First-principles data

formula; space group; case; method; remark; result
film of SiO2 on (001) Si0.75Ge0.25 fully strained to Si; -; "Ge vacancy (charge 0; 7.7 Å into the Si0.75Ge0.25 from the interface; nearest its centre are Ge at 2.0 Å, Si at 2.1 Å and Si at 2.1 Å) in a stack"; PBEsol on HSE06 geometries; "atoms' shifts narrowly missed their lab check; one small model of the interface; the alloy is an ordered stand-in"; "defect-induced initial-state Ge 2p CLS of a single atom at 2.0 Å from the centre of the defect 0.17 eV; initial-state contribution to the defect-induced Si 2p binding-energy shift ΔEB of an individual atom 2.1 Å from the defect center (algebraically lower of 2 distinct shifts at that distance) 0.30 eV; initial-state Si 2p core-level shift (CLS) in binding energy due to the defect for a single atom at 2.1 Å from its centre (higher in value of 2 inequivalent sites there) 0.46 eV; defect-induced initial-state Si 2p CLS of a single atom at 2.2 Å from the centre of the defect 0.23 eV; defect-induced initial-state Si 2p CLS of a single atom at 3.5 Å from the centre of the defect 0.27 eV; initial-state contribution to the defect-induced Si 2p binding-energy shift ΔEB, averaged over 2 atoms at a distance of 3.6 Å from the defect center 0.23 eV"
initially bare rutile-phase GeO2(110) with O replaced by F (2 F per O) at an areal density of 5.6 O nm⁻²; -; reaction O(surface) + 2 HF(g) → 2 F(surface) + H2O(g), surface unit cell of 1.07 nm²; HSE06//r²SCAN+rVV10; "not checked against measurements; sensitive to the slab's thickness"; "mean energy change of the reaction on going from zero to this coverage -0.96 eV; average reaction energy from 3.7 per nm² to this coverage -0.57 eV"
bare α-quartz SiO2(0001), closed by siloxane bridges; -; "Hf atom (in C9H24HfN3; bonded to 3 N, and to O of the surface) of the adsorbed product of the step Hf(NEtMe)4 → Hf(NEtMe)3* + NEtMe*, coverage 0.70 per nm²"; r²SCAN+rVV10; the product may have lower forms; "Hf-N bond length (min) 2.02 Å; largest bonded Hf–N distance 2.05 Å; Hf(adsorbate)-O(surface) bond distance 1.94 Å; height above the topmost non-hydrogen atom of the adsorbate-free surface 3.2 Å"
gaseous Mg(OH)(dmap)⁺; -; doublet, rearranged, cation of: (1-dimethylamino-2-propoxo)(hydroxo)magnesium; ωB97X-D3(BJ); -; "d_min(Mg–O) 1.740 Å; Mg-N internuclear distance 4.611 Å"
Zr at the symmetric [1-100] tilt grain boundary with (11-24) boundary plane in hcp Ru; -; one impurity atom per 0.65 nm²; r²SCAN; "not checked against measurements; the host has moments that may be an artifact"; surface segregation energy from a substitutional site in bulk Ru, solute at its most stable site on either fracture surface (negative if bound) -1.92 eV
ordered In0.25Al0.75P; P-43m, #215; point defect Ir_{Al}, chemically ordered alloy, elemental reservoirs (Δμi = 0 for all species); HSE; "a hybrid suits this metal reservoir poorly; not checked against measurements"; formation energy at the VBM for charge state -2 6.29 eV
zincblende ZnS; F-43m, #216; point defect Er_{Zn}; DD-RSH-CAM; "a charge may not be stable; the carriers may be the host's own; a further charge may be stable; this method missed its lab check"; highest thermodynamically stable charge state 1 e
aqueous cleavage of the Si-O bond of Si(OH)3-OH by water (helped by NH4⁺); -; microsolvated by 3 extra waters, 1 mol/L etchant, associative route, not the most favorable path found; ωB97M-V/SMD//B3LYP-D4; this method missed its lab check; Gibbs energy of activation at 25 °C taken as the largest increase from the reactants or any preceding minimum 91.1 kJ/mol
amorphous indium zinc oxide with an atomic In:Zn ratio of 1:2; -; "O atom (bonded to 4 Zn; 3.66 Å from the defect) at an O vacancy holding one H (charge +1; as H on metal; the missing O was bonded to 4 Zn; nearest metals Zn at 1.8 Å, Zn at 1.8 Å, Zn at 2.0 Å, Zn at 2.4 Å and Zn at 3.1 Å)"; r²SCAN; "such values missed their lab check; a learned potential made the glass"; "NQCC C_Q for ¹⁷O 2.61 MHz; ηQ 0.68"
one CH4 molecule on suspended graphene containing a single-ring six-atom hole; -; dissociatively chemisorbed; HSE06-D3(BJ) on r²SCAN+rVV10 geometries; one such state, which may not be the lowest; "largest counter-aligned local moment, magnitude within its PAW sphere 0.55 μB; largest per-atom magnetic moment, absolute size within its PAW sphere 0.55 μB"
α-Al2O3; R-3c, #167; Hf_{Al}-Hf_{Al} complex, charge +1, spin 1/2, about D3 symmetry, nucleus: O with 4 Al at 1.81 to 1.98 Å, 4.49 Å from the atom with the most spin, mean of 6 alike; r²SCAN on HSE06 geometries; in a test radical the isotropic part was over 25% off the all-electron value; "Fermi contact hyperfine coupling a_iso of ¹⁷O -1.29 MHz; uniaxial hyperfine constant b of the oxygen-17 nucleus (A∥ = a + 2b) -0.27 MHz"
amorphous indium gallium zinc oxide with an atomic ratio of In:Ga:Zn = 2:1:3; -; "O atom (bonded to 1 In, 1 Ga and 2 Zn; 3.23 Å from the defect) at an O vacancy (charge 0; the missing O was bonded to 3 In and 1 Zn; nearest metals In at 1.9 Å, Zn at 2.3 Å, In at 2.4 Å, In at 2.5 Å and Zn at 2.8 Å)"; LAK on r²SCAN geometries; "such values missed their lab check; a learned potential made the glass; it may ionize in a larger cell; the sign means little, as η is near 1"; NQCC C_Q for ¹⁷O 2.60 MHz
dissociation of Si3H8* into SiH3SiH2* and SiH3* on the Si-terminated Mo3Si(110) slab precovered by PF3 at 3.7 per nm²; -; 1.35 nm² surface supercell; r²SCAN+rVV10//rev-vdW-DF2; "not checked against measurements; the layer rearranges into a higher form than its reference, and a lower one may exist"; energy change of the surface reaction, each species adsorbed on its own -0.73 eV
amorphous indium gallium oxide with an atomic In:Ga ratio of 1:5; -; "O atom (bonded to 3 Ga; 2.55 Å from the defect) at interstitial H (charge +1; as a hydroxyl; nearest metals Ga at 2.4 Å, Ga at 2.5 Å, Ga at 2.6 Å, Ga at 3.0 Å and Ga at 3.4 Å)"; r²SCAN; "not checked against measurements; a learned potential made the glass; without the cell's charged background, about 0.2 eV higher per unit of positive charge; with the core hole its sign may differ"; "ΔEB(O 1s, initial state) with respect to the pristine-film O average -0.68 eV; ΔEB(O 1s, initial state) with respect to the same site in the defect-free cell 0.04 eV"
an O vacancy near the interface of SiO2 on Ge(001); -; 2.8 Å into the amorphous SiO2 from interface 2, at a site bonded to 2 Si; r²SCAN; "one site in one model; one charge is only metastable; the same calculation in HSE06 missed its lab check"; thermodynamic transition level ε(+1/0) relative to the Ge valence band maximum -1.93 eV
cobalt at the coincidence interface joining Ir(111) to a graphene bilayer; -; solute on the most compressed Ir site, 0.83 nm² per solute atom, 13:16 surface-cell match, 13.9° rotation, graphene strain -0.5% and -0.5%; r²SCAN+rVV10; "not checked against measurements; an idealized interface, with no sites tried inside the graphene"; solute segregation energy, referenced to a substitutional site in bulk Ir (negative values favour segregation) -0.33 eV
amorphous Ga-Zn oxide (Ga:Zn = 1:2); -; O atom (bonded to 2 Ga and 1 Zn at 1.83 to 1.93 Å) (the lower in coupling of 2 such), defect-free, quenched sample 3; LAK on r²SCAN geometries; "such values missed their lab check; a learned potential made the glass"; NQCC C_Q for ¹⁷O 4.24 MHz
C(CH3)CH2CH2CH2CH ring adsorbed on the silicon-terminated (210) face of HfSi (axes ordered b < c < a); -; -; detailed balance with unit sticking on r²SCAN+rVV10//rev-vdW-DF2; the same calculation in rev-vdW-DF2 missed its lab check on binding energies; "log10 of the desorption rate constant in s⁻¹ at 200 °C 7.0; log10 of the desorption rate constant in s⁻¹ at 300 °C 8.7; log10 of the desorption rate constant in s⁻¹ at 400 °C 9.9"
layered hexagonal (held flat) GaN with Mg on 25% of the cation sites and W on 8.33% of the cation sites; -; stress-free, one quasi-random Ga32Mg12W4N48 cell; r²SCAN; not checked against measurements; "a 3.405 Å; cell length c 4.584 Å"
initially bare Cu(110), then modified (added Cl: 11.2 per nm²); -; recoil ejection of Cl from the surface, kick along the outward normal to the Cl atom, which has 2 Cl-Cu bonds to the surface and is outermost, 0.72 nm² cell at 0 K; r²SCAN molecular dynamics; "this method missed its lab check on differences between elements' cohesive energies; from the kinematics of one elastic head-on hit from behind, so not a sputtering threshold"; "binary-collision lower limit on the He ion energy needed for the threshold recoil 12.6 eV; binary-collision lower limit on the Ne ion energy needed for the threshold recoil 4.98 eV; binary-collision lower limit on the Ar ion energy needed for the threshold recoil 4.62 eV; binary-collision lower limit on the Kr ion energy needed for the threshold recoil 5.52 eV; binary-collision lower limit on the Xe ion energy needed for the threshold recoil 6.88 eV; threshold incident electron energy Eth for knock-on ejection 69.7 keV"
Pt2Si; I4/mmm; in tension along [001], other stresses relaxed; r²SCAN; "not checked against measurements; approximate; only a few wavevectors were tested"; "soft-phonon-limited theoretical strength (true stress) 23.5 GPa; tensile ε_eng at instability onset 17.0 %"
V_N+H defect near the interface of a pseudomorphic Al0.25Ga0.75N film on GaN(0001); -; 1.6 Å into the Al0.25Ga0.75N from interface 2, the N face, (000-1), of GaN against Al0.25Ga0.75N; HSE; one site in one model; "integrated spin density in charge state +1 1 μB; nearest-neighbour distance of the H atom (H–Ga), q = +1 1.774 Å; IAO charge of the H atom, charge state +1 -0.18 e; max. Hirshfeld spin per atom (Ga, q = +1) 0.23 μB"
an extra Br atom in amorphous WN; -; in one cell, at the most stable site, with nearby atoms W 2.62, W 2.65, N 2.77, N 2.97, W 2.99, W 3.03, W 3.06, W 3.10, W 3.26, W 3.27 Å away, without zero-point energy; PBEsol on rescaled r²SCAN geometries; "not checked against measurements; the glass itself settled at a site, which makes this unsure; a most stable site has a host atom moved to another place, and a lower one may have been missed; a learned potential made the glass"; solution energy E_sol at the lowest-energy site (per atom, referenced to Br2 gas) -0.57 eV
Ga vacancy with added 2 H near the interface of SiO2 on the polar faces of GaN; -; 3.3 Å into the GaN from its (0001) gallium-face interface with SiO2 (interface 1); HSE; "one site in one model; not checked against measurements"; "energy required to remove 2 H as free atoms, with the charge staying at 0 9.52 eV; energy required to remove 2 H as free atoms, with the charge staying at -1 9.73 eV; binding energy of 2 H atoms with respect to free atoms, positive for bound, Fermi level at the middle of the GaN band gap 9.73 eV; energy to remove 2 H atoms to the free-atom limit, Fermi level at the bottom of the GaN conduction band 7.16 eV"